DFT results

crystal	symmetry	theory	formation energy per atom [eV/atom]	experiment
Li(H2SeO3)(HSeO3)	Pc	r2SCANh	-1.09	formation enthalpy -1371.7 kJ/mol (single crystal, 298.15 K, solution calorimetry)